DFT results

r2SCAN gives He_{i} migration in hexagonal tantalum(III) nitride (space group P-62m, no. 189) (highest-lying saddle-point configuration for helium migration in the [001] direction, with 3 Ta and 3 N beside the migrating atom) a vibrational energy ħω of He in the fixed host (lower of two modes across the path) of 105 meV and a vibrational energy ħω of He in the fixed host (higher of two modes across the path) of 145 meV.